{"compound": "orthorhombic Co5Mn2Ni", "space_group": "Cmmm", "system": "point defect Cu_Mn, on 1 of 8 sublattice sites", "method": "MS1", "density of states within about 0.4 eV of the Fermi energy [states/eV per atom]": 0.888, "spin polarization near the Fermi level [%]": -14.67, "net spin magnetic moment per cell [μB]": 57.47, "highest spin moment of any atom [μB]": 3.165}